(110)-oriented AgMg2InS4 surface (Pmn2_1, no. 31) by r2SCAN+rVV10 -> ionization energy 6.15 eV
BaSrO2 (R-3m) by r2SCAN -> heat of formation -2.85 eV/atom